Calculated properties

Calculations on NiRhAl2 in Fm-3m with DFT (LDA) yield an E_f of -0.83 eV per atom.
Calculations on BaNi2Sn2O7 in I4/mmm with r2SCAN+rVV10 (remark: not the ground state) yield an E_f of -1.89 eV per atom.
Calculations on Zr4PtAg in P4/mmm with DFT-HSE06 yield an E_f of -0.46 eV per atom.
Calculations on VTl2F4 in I4/mmm with DFT-r2SCAN yield an E_f of -2.41 eV per atom.
Calculations on NbTi2SiC4 in P3m1 with MACE-MPA-0 (machine-learned potential) yield an E_f of -0.07 eV per atom.
Calculations on Ga3BP4 in R3m with DFT (LDA) (remark: doubtful: it includes the strain energy of another functional's geometry) yield an E_f of -0.24 eV per atom.
Calculations on Li3IrO4 in Cmmm with DFT-r2SCAN (remark: not the ground state) yield an E_f of -1.65 eV per atom.
With DFT-PBEsol, we obtain for ScZnGaAl in Pmmm an E_f of -0.49 eV per atom.
With RPA@r2SCAN, we obtain for InGaPBi in P3m1 an E_f of -0.13 eV per atom.
With DFT (LDA), we obtain for Pb2ZnSSe2 in P-3m1 an E_f of -0.48 eV per atom.
With WC, we obtain for Al7As2Sb5 in R3m (remark: doubtful: it includes the strain energy of another functional's geometry) an E_f of -0.20 eV per atom.
With DFT-r2SCAN, we obtain for MgCu2SnSSe3 in Cm an E_f of -0.65 eV per atom.
Calculations on Zn5S2SeTe2 in R3m with r2SCAN+SOC (remark: doubtful: it includes the strain energy of another functional's geometry) yield an E_f of -0.72 eV per atom.
Calculations on yttrium orthoaluminate in P2_1/m with MACE-MPA-0 (machine-learned potential) yield an E_f of -3.44 eV per atom. Experiment gives YAlO3 (perovskite, Pnma) a formation enthalpy of -1813.4 kJ/mol, or -3.7589 eV/atom (298 K).
With DFT-HSE06, we obtain for zinc diphosphide in P6_3/mmc an E_f of 0.15 eV per atom. In the lab, ZnP2 (tetragonal, P41212) shows a formation enthalpy of -101.7 kJ/mol (298 K).
Calculations on Cu2HgSiSe2Te2 in C2 with PET-MAD-S 1.6 (machine-learned potential) yield an E_f of -0.24 eV per atom.
With DFT-HSE06, we obtain for MgZn5S4Te2 in Cm an E_f of -0.90 eV per atom.
Calculations on Al7P2As3Sb2 in R3m with DFT-PBEsol yield an E_f of -0.34 eV per atom.
With DFT-PBEsol, we obtain for ScIrAg6 in Fm-3m an E_f of 0.12 eV per atom.
Calculations on Be2CdZnSe2S2 in C2 with DFT-HSE06 yield an E_f of -0.88 eV per atom.
With MS1, we obtain for Rb3AuCl2 in I4/mmm an E_f of -1.44 eV per atom.
Calculations on Y6In2O in Fm-3m with DFT-r2SCAN yield an E_f of -1.02 eV per atom.
With DFT-r2SCAN, we obtain for PbZn3O4 in P-4m2 an E_f of -1.40 eV per atom.
With r2SCAN-L, we obtain for CaRuRhP2 in I-4m2 an E_f of -0.94 eV per atom.